Calculated properties

A pair made of a Li dopant on an Al site and interstitial H in 2H-aluminum nitride (charge -1, C3v symmetry, atom: the defect's H, with 1 N and 1 Li as neighbours) was studied in DFT-r2SCAN, where its valence angle ∠(N–H–Li) equals 179 °, its H···N distance to the nearest acceptor that the N–H bond points toward equals 2.57 Å, its R(N···N) to the nearest acceptor faced by the N–H group equals 3.33 Å and its N-H···N angle to the nearest acceptor that the N-H bond points toward equals 132 °.